DFT results

* PtCu3 (P63/mmc), (0001) surface, 6.3 Å film: DFT (PBEsol) γ_surf 1.70 J/m²
* Rb2Zn2OS2 (C2/m): HSE06 hybrid DFT theoretical widest gap in the density of states around EF 3.596 eV, theoretical highest occupied to lowest unoccupied eigenvalue gap 3.596 eV
* WCrN₂ (No. 8), vanadium substitutional on chromium, substituted fraction x = 1/8: SOGGA (remark: doubtful: it includes the strain energy of another functional's geometry) ΔE_sub -1.18 eV
* In₅NiY₃, (101̄0)-oriented slab, ~13 Å thick, indexed on the ordered crystal's axes: TASK (remark: doubtful: the run may have ended in a false, metastable or unconverged electronic or spin state) E_vac − EF 3.37 eV
* Ga₂In₂P₃As (No. 1): r2SCAN meta-GGA unit-cell edge length a 4.038 Å, unit-cell parameter b 6.996 Å, lattice parameter c 13.96 Å
* scheelite-type ScVO4 (I41/a), (001) surface, 7.9 Å film: r²SCAN+D3(BJ)-ATM valence band maximum below the vacuum level 8.14 eV
* In₂Pt (No. 225), Sb_Pt, substituted fraction x = 1/8: r2SCAN meta-GGA electronic density of states near the Fermi level (within about 0.4 eV) 0.320 states/eV per atom
* CoPrGe₃ (No. 107), (100) slab, 4.2 Å thick: DFT (PBEsol) (remark: doubtful) magnetic moment 0.31 μB/atom
* InRhF6 (R-3), Co substituting for Rh, 1 in 4: r2SCAN meta-GGA net magnetic moment of the simulation cell (spin only) 4 Bohr magnetons, largest on-site spin moment 3.145 Bohr magnetons
* BiNiIn (No. 216), (110) slab, 9.0 Å thick: DFT-LDA E_vac − EF 4.29 eV
* ZnCd₅S₆ (No. 157), Br_S (site 1 of 3), substituted fraction x = 1/18: r2SCAN meta-GGA unit-cell edge length a 7.155 Å, lattice parameter c 6.762 Å, mean dopant–neighbour distance over the 4 closest atoms 2.856 Å, ΔV/V (per-atom volumes) 2.317 %
* AuIn (No. 221): PBEsol+SOC electronic density of states near the Fermi level (within about 0.4 eV) 0.411 states/eV per atom
* ordered HgSe₀.₅Te₀.₅ (No. 31), (100) slab, 4.5 Å thick: r2SCAN meta-GGA γ_surf 0.12 J/m²
* Pd2Se3, neutral Pd vacancy in a sheet, 20-atom cell: r2SCAN meta-GGA (remark: doubtful) net magnetic moment of the simulation cell (spin only) 0.444 Bohr magnetons, largest on-site spin moment 0.058 Bohr magnetons
* CdO (No. 140), (110) slab, 10.8 Å thick: DFT-LDA electronic density of states near the Fermi level (within about 0.2 eV) 0.120 states/eV per atom
* MgSr₈Ba₂ (No. 12): r2SCAN meta-GGA unit-cell edge length a 19.91 Å, unit-cell parameter b 6.578 Å, lattice parameter c 10.16 Å, ρ_calc 2.790 g/cm3, average nearest-neighbor distance 3.931 Å, angle between the a and c axes of the conventional cell 116.5 degrees
* RaB₂SnO₆ (No. 148), V_Ra[0], supercell of 40 atoms: r2SCAN meta-GGA average outward breathing displacement of the defect's nearest neighbours 0.032 Å, maximum atomic displacement in the host lattice 0.099 Å
* PtV₈, (101)-oriented slab, ~11 Å thick ({310} of the parent cubic lattice), outermost V replaced by Nb: HSE06 hybrid DFT E_vac − EF 3.64 eV
* Al₃Pt₂Rh (No. 123): DFT (PBEsol) C33 218.5 GPa, C44 92.29 GPa, ν_VRH 0.397, longitudinal wave speed cL in a polycrystal 4.827 km/s, transverse elastic wave velocity in the polycrystal 1.995 km/s, Debye temperature from elastic constants 279.3 K
* delafossite YCuO2 (R-3m), S substituting for O, 1 in 26: HSE06 hybrid DFT theoretical widest gap in the density of states around EF 3.941 eV, theoretical highest occupied to lowest unoccupied eigenvalue gap 3.941 eV; vs lab value: undoped YCuO2 (phase not stated): optical gap 3.5 eV
* Nb₄TiC₄ (No. 87), (001) slab, 8.9 Å thick: DFT-LDA (remark: doubtful: it includes the strain energy of another functional's geometry) γ_surf 2.16 J/m²
* ordered PbS₀.₆Se₀.₄ (No. 12), (110) slab, 8.0 Å thick: HSE06 hybrid DFT theoretical minimum vertical band gap 1.556 eV
* Ag₃PtMg₂ (No. 10): DFT (PBEsol) electronic density of states near the Fermi level (within about 0.4 eV) 0.296 states/eV per atom
* Al₃B₂N₅ (No. 160), V_Al[0] (site 2 of 3), supercell of 40 atoms: rMS-RPBEl net magnetic moment of the simulation cell (spin only) 3 Bohr magnetons, largest on-site spin moment 0.594 Bohr magnetons
* Mo₃TaS₇Se (No. 156), P_Se, substituted fraction x = 1/4: r²SCAN+D3(BJ)+SOC (remark: doubtful: it includes the strain energy of another functional's geometry) ΔE_sub 1.41 eV
* AgCu3 (Imma), (110) surface, 7.9 Å film: r²SCAN+D3(BJ)-ATM+SOC (remark: doubtful: it includes the strain energy of another functional's geometry) γ_surf 1.76 J/m²
* ReMoTaS₆, Mo_S[0] (next to 1 Re and 2 Ta) in a sheet, supercell of 27 atoms: r2SCAN meta-GGA net magnetic moment of the simulation cell (spin only) 2 Bohr magnetons, largest on-site spin moment 1.860 Bohr magnetons
* W₂B₃ (No. 44), (100) slab, 7.6 Å thick: HSE06 hybrid DFT E_vac − EF 5.12 eV
* ZnCu₂GeTe₄ (No. 121), Mn_Ge, substituted fraction x = 1/4: HSE06 hybrid DFT (remark: doubtful: the moment doesn't fit the electron count, so bands are partly filled on this k-mesh) theoretical highest occupied to lowest unoccupied eigenvalue gap 0.000 eV, net magnetic moment of the simulation cell (spin only) 3.75 Bohr magnetons, largest on-site spin moment 4.491 Bohr magnetons
* CuK₂RbCs₂Sb₂ (No. 166), V_Cu[0], 32-atom cell, chemical potentials of the pure elements: HSE06 hybrid DFT (remark: doubtful: it includes the strain energy of another functional's geometry) formation energy 0.94 eV
* In4GaTe5 (Immm), (100) surface, 8.6 Å film: MS1 electronic density of states near the Fermi level (within about 0.2 eV) 0.358 states/eV per atom
* ordered MoSe₀.₅Te₁.₅ (No. 6): SG4 (remark: doubtful: it includes the strain energy of another functional's geometry) ΔHf -0.37 eV/atom